| Crystal | System | Method | Remark | Result |
|---|---|---|---|---|
| amorphous 3:2:1 indium-gallium-zinc oxide | Ga atom (bonded to 5 O; to 4 O without the defect; 2.49 Å from the defect) at interstitial H (charge -1; as a hydroxyl; nearest metals Ga at 2.3 Å, In at 2.5 Å, Ga at 2.5 Å, In at 2.6 Å and In at 2.9 Å) | r²SCAN | such values missed their lab check; a learned potential made the glass; metals trap two of the electrons, and in HSE06 such forms are almost never as stable as charge +1; includes a lasting rearrangement of the glass | ⁷¹Ga quadrupole coupling C_Q (eQV_zz/h) 26.8 MHz; EFG tensor asymmetry 0.63 |
| a-In-Ga-O (cation ratio In:Ga = 1:2) | Ga atom (bonded to 4 O at 1.83 to 1.89 Å), sample 5, generated by quenching, no defect introduced | HSE06 on r2SCAN geometries | such values missed their lab check; a learned potential made the glass; the sign means little, as η is near 1 | ⁷¹Ga quadrupole coupling C_Q (eQV_zz/h) -18.7 MHz |
| a-In-Ga-O (cation ratio In:Ga = 1:5) | Ga atom (bonded to 4 O; 3.69 Å from the defect) at an O vacancy (charge 0; the missing O was bonded to 3 Ga; nearest metals Ga at 1.5 Å, Ga at 1.6 Å, Ga at 2.3 Å, In at 3.5 Å and Ga at 3.7 Å) | LAK on r2SCAN geometries | such values missed their lab check; a learned potential made the glass | ⁷¹Ga quadrupole coupling C_Q (eQV_zz/h) -16.3 MHz |
| a-Ga-Zn-O (cation ratio Ga:Zn = 1:1) | Ga atom (bonded to 4 O; 3.49 Å from the defect) at an O vacancy (charge +2; the missing O was bonded to 2 Ga and 1 Zn; nearest metals Ga at 2.7 Å, Ga at 3.2 Å, Ga at 3.3 Å, Zn at 3.4 Å and Ga at 3.5 Å) | r²SCAN | such values missed their lab check; a learned potential made the glass; includes a lasting rearrangement of the glass | ⁷¹Ga quadrupole coupling C_Q (eQV_zz/h) 12.4 MHz; EFG tensor asymmetry 0.71 |
| amorphous In-Ga-Zn oxide (In:Ga:Zn = 2:1:3) | Ga atom (bonded to 4 O at 1.86 to 1.88 Å), defect-free, quenched sample 6 | HSE06 on r2SCAN geometries | such values missed their lab check; a learned potential made the glass | ⁷¹Ga quadrupole coupling C_Q (eQV_zz/h) 10.3 MHz |
| a-In-Ga-O (cation ratio In:Ga = 1:1) | Ga atom (bonded to 5 O; 2.65 Å from the defect) at interstitial H (charge -1; as a hydroxyl; nearest metals Ga at 2.3 Å, Ga at 2.6 Å, In at 2.6 Å, Ga at 2.6 Å and In at 2.7 Å) | HSE06 on r2SCAN geometries | such values missed their lab check; a learned potential made the glass; metals trap two of the electrons, and in HSE06 such forms are almost never as stable as charge +1; includes a lasting rearrangement of the glass | ⁷¹Ga quadrupole coupling C_Q (eQV_zz/h) 12.9 MHz |
| amorphous 1:4:1 indium-gallium-zinc oxide | Ga atom (bonded to 5 O; 3.21 Å from the defect) at an O vacancy holding two H (charge +2; as one H on metal and a hydroxyl; the missing O was bonded to 1 In, 1 Ga and 1 Zn; nearest metals Ga at 2.1 Å, Zn at 2.2 Å, In at 2.7 Å, Ga at 2.8 Å and Zn at 3.1 Å) | LAK on r2SCAN geometries | such values missed their lab check; a learned potential made the glass | ⁷¹Ga quadrupole coupling C_Q (eQV_zz/h) 20.8 MHz |
| amorphous In-Ga oxide (In:Ga = 3:1) | Ga atom (bonded to 5 O; 2.24 Å from the defect) at interstitial H (charge +1; as a hydroxyl; nearest metals Ga at 2.2 Å, In at 2.6 Å, In at 2.6 Å, In at 2.7 Å and In at 2.7 Å) | r²SCAN | such values missed their lab check; a learned potential made the glass | ⁷¹Ga quadrupole coupling C_Q (eQV_zz/h) 15.8 MHz; EFG tensor asymmetry 0.71 |
| a-Ga-Zn-O (cation ratio Ga:Zn = 2:1) | Ga atom (with a share of the trapped electrons; neighbours O at 1.86, 1.88 and 1.96 Å; nearest metal Ga at 2.46 Å; 1.48 Å from the defect) at an O vacancy (charge 0; the missing O was bonded to 3 Ga; nearest metals Ga at 1.5 Å, Ga at 1.9 Å, Ga at 2.2 Å, Ga at 3.1 Å and Zn at 3.4 Å) | LAK on r2SCAN geometries | such values missed their lab check; a learned potential made the glass; includes a lasting rearrangement of the glass | ⁷¹Ga quadrupole coupling C_Q (eQV_zz/h) -32.3 MHz; EFG tensor asymmetry 0.22 |
| a-Ga-Zn-O (cation ratio Ga:Zn = 5:1) | Ga atom (bonded to 4 O; 2.78 Å from the defect) at an O vacancy (charge +2; the missing O was bonded to 3 Ga; nearest metals Ga at 1.9 Å, Ga at 2.8 Å, Ga at 2.9 Å, Ga at 3.1 Å and Ga at 3.6 Å) | LAK on r2SCAN geometries | such values missed their lab check; a learned potential made the glass; includes a lasting rearrangement of the glass | ⁷¹Ga quadrupole coupling C_Q (eQV_zz/h) 26.3 MHz |
| amorphous 1:1:2 indium-gallium-zinc oxide | Ga atom (bonded to 4 O; 3.22 Å from the defect) at an O vacancy holding one H (charge +1; as H on metal; the missing O was bonded to 1 In, 1 Ga and 2 Zn; nearest metals Ga at 1.8 Å, Zn at 2.2 Å, In at 2.5 Å, Zn at 2.9 Å and Ga at 3.2 Å) | LAK on r2SCAN geometries | such values missed their lab check; a learned potential made the glass | ⁷¹Ga quadrupole coupling C_Q (eQV_zz/h) 18.7 MHz |
| amorphous 2:3:1 indium-gallium-zinc oxide | Ga atom (bonded to 4 O; 3.81 Å from the defect) at an O vacancy holding one H (charge -1; as H on metal; the missing O was bonded to 1 In, 2 Ga and 1 Zn; nearest metals In at 1.6 Å, Ga at 2.0 Å, Ga at 2.1 Å, Zn at 2.7 Å and Ga at 3.5 Å) | HSE06 on r2SCAN geometries | such values missed their lab check; a learned potential made the glass; it may ionize in a larger cell; metals trap two of the electrons, and in HSE06 such forms are almost never as stable as charge +1 | ⁷¹Ga quadrupole coupling C_Q (eQV_zz/h) -16.0 MHz |
| Ga2O3 in the amorphous phase | Ga atom (with a share of the trapped electrons; neighbours O at 1.89, 2.03, 2.04 and 2.10 Å; nearest metal Ga at 2.42 Å; 3.63 Å from the defect) at an O vacancy holding one H (charge -1; as H on metal; the missing O was bonded to 3 Ga; nearest metals Ga at 1.9 Å, Ga at 2.0 Å, Ga at 2.2 Å, Ga at 3.0 Å and Ga at 3.2 Å) | HSE06 on r2SCAN geometries | such values missed their lab check; a learned potential made the glass; metals trap two of the electrons | ⁷¹Ga quadrupole coupling C_Q (eQV_zz/h) -37.2 MHz; EFG tensor asymmetry 0.65 |
| amorphous In-Ga-Zn oxide (In:Ga:Zn = 1:3:6) | Ga atom (bonded to 4 O; 2.40 Å from the defect) at interstitial H (charge -1; as a hydroxyl; nearest metals Zn at 2.4 Å, Ga at 2.4 Å, Zn at 2.5 Å, Zn at 2.6 Å and Ga at 2.6 Å) | HSE06 on r2SCAN geometries | such values missed their lab check; a learned potential made the glass; metals trap two of the electrons, and in HSE06 such forms are almost never as stable as charge +1; includes a lasting rearrangement of the glass | ⁷¹Ga quadrupole coupling C_Q (eQV_zz/h) -14.0 MHz |
| a-Ga-Zn-O (cation ratio Ga:Zn = 1:5) | Ga atom (bonded to 4 O; 3.73 Å from the defect) at interstitial H (charge +1; as a hydroxyl; nearest metals Zn at 2.4 Å, Zn at 2.5 Å, Zn at 2.5 Å, Zn at 2.6 Å and Zn at 2.8 Å) | r²SCAN | such values missed their lab check; a learned potential made the glass; includes a lasting rearrangement of the glass | ⁷¹Ga quadrupole coupling C_Q (eQV_zz/h) -14.1 MHz; EFG tensor asymmetry 0.52 |
| amorphous 1:3:2 indium-gallium-zinc oxide | Ga atom (bonded to 4 O; 3.38 Å from the defect) at an O vacancy with one H 2.6 Å away (charge -1; as H on metal; the missing O was bonded to 1 Ga and 3 Zn; the metals nearest to the vacant site are Ga at 1.5 Å, Zn at 1.7 Å, Zn at 1.8 Å, Zn at 3.0 Å and Ga at 3.3 Å) | HSE06 on r2SCAN geometries | such values missed their lab check; a learned potential made the glass; metals trap two of the electrons, and in HSE06 such forms are almost never as stable as charge +1 | ⁷¹Ga quadrupole coupling C_Q (eQV_zz/h) -23.3 MHz |
| a-Ga-Zn-O (cation ratio Ga:Zn = 1:2) | Ga atom (bonded to 6 O; to 5 O without the defect; 2.44 Å from the defect) at interstitial H (charge -1; as a hydroxyl; nearest metals Ga at 2.4 Å, Ga at 2.6 Å, Zn at 2.6 Å, Zn at 2.8 Å and Zn at 3.0 Å) | r²SCAN | such values missed their lab check; a learned potential made the glass; metals trap two of the electrons, and in HSE06 such forms are almost never as stable as charge +1; the sign means little, as η is near 1 | ⁷¹Ga quadrupole coupling C_Q (eQV_zz/h) -15.1 MHz; EFG tensor asymmetry 0.90 |
| amorphous 1:2:1 indium-gallium-zinc oxide | Ga atom (bonded to 4 O; 3.52 Å from the defect) at an O vacancy (charge +2; the missing O was bonded to 1 In and 2 Ga; nearest metals Ga at 2.1 Å, Ga at 2.3 Å, In at 3.2 Å, In at 3.4 Å and Ga at 3.5 Å) | HSE06 on r2SCAN geometries | such values missed their lab check; a learned potential made the glass; the structure isn't a minimum in HSE06; includes a lasting rearrangement of the glass | ⁷¹Ga quadrupole coupling C_Q (eQV_zz/h) 26.4 MHz |
| a-In-Ga-O (cation ratio In:Ga = 2:1) | Ga atom (bonded to 5 O; 3.66 Å from the defect) at an O vacancy (charge 0; the missing O was bonded to 2 In and 1 Ga; nearest metals Ga at 1.6 Å, In at 1.9 Å, In at 2.6 Å, Ga at 3.1 Å and In at 3.6 Å) | r²SCAN | such values missed their lab check; a learned potential made the glass | ⁷¹Ga quadrupole coupling C_Q (eQV_zz/h) -8.3 MHz; EFG tensor asymmetry 0.81 |
| amorphous 3:1:1 indium-gallium-zinc oxide | Ga atom (bonded to 6 O; to 5 O without the defect; 2.45 Å from the defect) at an O vacancy holding two H (charge +2; as one H on metal and a hydroxyl; the missing O was bonded to 2 In and 1 Ga; nearest metals Ga at 1.7 Å, In at 2.3 Å, In at 2.9 Å, In at 3.3 Å and Zn at 3.4 Å) | r²SCAN | such values missed their lab check; a learned potential made the glass; includes a lasting rearrangement of the glass | ⁷¹Ga quadrupole coupling C_Q (eQV_zz/h) -22.5 MHz; EFG tensor asymmetry 0.81 |
| amorphous InGaZnO4 generated with a cooling rate of 270 K/ps | Ga atom (bonded to 4 O; 2.90 Å from the defect) at an O vacancy with one H 2.7 Å away (charge -1; as H on metal; the missing O was bonded to 1 In, 1 Ga and 1 Zn; the metals nearest to the vacant site are In at 1.3 Å, Ga at 1.6 Å, Zn at 2.7 Å, In at 3.1 Å and Ga at 3.4 Å) | LAK on r2SCAN geometries | such values missed their lab check; a learned potential made the glass; metals trap two of the electrons, and in HSE06 such forms are almost never as stable as charge +1; the sign means little, as η is near 1 | ⁷¹Ga quadrupole coupling C_Q (eQV_zz/h) -19.7 MHz |